First-principles data

[r²SCAN] tetragonal LaMoP2Ru (No. 119): size of the Mo NMR quadrupolar coupling C_Q = 5.18 MHz, max. NQR freq. (Mo) = 1.55 MHz, principal EFG component V_zz at the Ru site = 8.77 ×10²¹ V/m², η of the EFG at Ru = 0.00, size of the Ru NMR quadrupolar coupling C_Q = 97.5 MHz, max. NQR freq. (Ru) = 29.3 MHz
[r2SCAN+rVV10] hexagonal AlBi4Cs6K3 (No. 194): size of the K NMR quadrupolar coupling C_Q = 2.38 MHz, max. NQR freq. (K) = 1.20 MHz, principal EFG component V_zz at the Al site = 3.90 ×10²¹ V/m², η of the EFG at Al = 0.00, size of the Al NMR quadrupolar coupling C_Q = 13.8 MHz, max. NQR freq. (Al) = 4.15 MHz
[r²SCAN] Y4Pd2InGe4 (C2/m): size of the In NMR quadrupolar coupling C_Q = 125 MHz, max. NQR freq. (In) = 20.5 MHz
[r2SCAN+rVV10] tetragonal BaCs2Se7U2 (No. 139): size of the Ba NMR quadrupolar coupling C_Q = 2.77 MHz, max. NQR freq. (Ba) = 1.38 MHz
[r2SCAN+rVV10] RbAuH (Cmmm): size of the H NMR quadrupolar coupling C_Q = 0.064 MHz, max. NQR freq. (H) = 0.048 MHz
[r²SCAN] tetragonal Al6VZr (No. 123): size of the V NMR quadrupolar coupling C_Q = 6.22 MHz, max. NQR freq. (V) = 1.33 MHz
[r²SCAN] LaScMgGe2 (I-4m2): size of the Sc NMR quadrupolar coupling C_Q = 8.95 MHz, max. NQR freq. (Sc) = 1.92 MHz, principal EFG component V_zz at the Mg site = 0.45 ×10²¹ V/m², η of the EFG at Mg = 0.00, size of the Mg NMR quadrupolar coupling C_Q = 2.15 MHz, max. NQR freq. (Mg) = 0.646 MHz
[r2SCAN+U] monoclinic CoF5Zn (No. 15): size of the Co NMR quadrupolar coupling C_Q = 175 MHz, max. NQR freq. (Co) = 36.8 MHz
[r2SCAN+rVV10] tetragonal Bi2Cs2SY2 (No. 139): size of the S NMR quadrupolar coupling C_Q = 0.475 MHz, max. NQR freq. (S) = 0.237 MHz
[r²SCAN] tetragonal NbSi2Ti2 (No. 127): size of the Nb NMR quadrupolar coupling C_Q = 2.88 MHz, max. NQR freq. (Nb) = 0.480 MHz, principal EFG component V_zz at the Si site = -2.29 ×10²¹ V/m², η of the EFG at Si = 0.06
[r²SCAN] orthorhombic C2N4NaSc (No. 60): size of the Sc NMR quadrupolar coupling C_Q = 3.60 MHz, max. NQR freq. (Sc) = 0.713 MHz, principal EFG component V_zz at the C site = -4.13 ×10²¹ V/m², η of the EFG at C = 0.02
[r²SCAN] hexagonal Al2HfNi4Ti (No. 187): size of the Ti NMR quadrupolar coupling C_Q = 27.8 MHz, max. NQR freq. (Ti) = 5.97 MHz, principal EFG component V_zz at the Al site = 4.17 ×10²¹ V/m², η of the EFG at Al = 0.00, size of the Al NMR quadrupolar coupling C_Q = 14.8 MHz, max. NQR freq. (Al) = 4.43 MHz
[r²SCAN] orthorhombic LaNO2Zr (No. 62): size of the Zr NMR quadrupolar coupling C_Q = 37.1 MHz, max. NQR freq. (Zr) = 11.1 MHz, principal EFG component V_zz at the O site = 1.39 ×10²¹ V/m², η of the EFG at O = 0.30, size of the O NMR quadrupolar coupling C_Q = 0.858 MHz, max. NQR freq. (O) = 0.253 MHz
[r²SCAN] tetragonal CoGaLaN (No. 129): size of the Co NMR quadrupolar coupling C_Q = 17.9 MHz, max. NQR freq. (Co) = 3.84 MHz, principal EFG component V_zz at the Ga site = 0.42 ×10²¹ V/m², η of the EFG at Ga = 0.00, size of the Ga NMR quadrupolar coupling C_Q = 1.75 MHz, max. NQR freq. (Ga) = 0.873 MHz
[r²SCAN] RuNb3S6 (P6322): size of the S NMR quadrupolar coupling C_Q = 8.06 MHz, max. NQR freq. (S) = 4.05 MHz
[r²SCAN] monoclinic nickel monoaluminide (NiAl) (No. 12): size of the Al NMR quadrupolar coupling C_Q = 3.43 MHz, max. NQR freq. (Al) = 1.01 MHz
[r²SCAN] tetragonal Ba2CuGa4Pd3 (No. 115): size of the Cu NMR quadrupolar coupling C_Q = 19.1 MHz, max. NQR freq. (Cu) = 9.57 MHz
[r2SCAN+rVV10] triclinic C16H24N2NiO10S2 (No. 2): size of the Ni NMR quadrupolar coupling C_Q = 6.50 MHz, max. NQR freq. (Ni) = 3.27 MHz, principal EFG component V_zz at the S site = -22.0 ×10²¹ V/m², η of the EFG at S = 0.83, size of the S NMR quadrupolar coupling C_Q = 36.9 MHz, max. NQR freq. (S) = 20.4 MHz
[r²SCAN] rhombohedral CoCuNi2Sc4 (No. 166): size of the Ni NMR quadrupolar coupling C_Q = 1.19 MHz, max. NQR freq. (Ni) = 0.594 MHz, principal EFG component V_zz at the Cu site = -0.80 ×10²¹ V/m², η of the EFG at Cu = 0.00, size of the Cu NMR quadrupolar coupling C_Q = 4.25 MHz, max. NQR freq. (Cu) = 2.13 MHz
[r2SCAN+U+rVV10] triclinic CoCu2F8 (No. 2): size of the Co NMR quadrupolar coupling C_Q = 193 MHz, max. NQR freq. (Co) = 40.2 MHz
[r²SCAN] tetragonal Au4Ga4Rb (No. 87): size of the Ga NMR quadrupolar coupling C_Q = 19.2 MHz, max. NQR freq. (Ga) = 10.1 MHz
[r²SCAN] Hf2Cr2Si2C (C2/m): size of the Cr NMR quadrupolar coupling C_Q = 14.4 MHz, max. NQR freq. (Cr) = 8.09 MHz, principal EFG component V_zz at the Si site = 2.81 ×10²¹ V/m², η of the EFG at Si = 0.33, principal EFG component V_zz at the C site = -2.61 ×10²¹ V/m², η of the EFG at C = 0.35
[r²SCAN] Zn2GaAl4 (R-3m): size of the Ga NMR quadrupolar coupling C_Q = 8.66 MHz, max. NQR freq. (Ga) = 4.33 MHz
[r2SCAN+rVV10] monoclinic AcAgCl4 (No. 12): size of the Cl NMR quadrupolar coupling C_Q = 7.06 MHz, max. NQR freq. (Cl) = 3.67 MHz